Computed values

Task: estimate the HSE06 result for NiRhAl₂ (space group No. 119).
Answer: calculated band gap 0.00 eV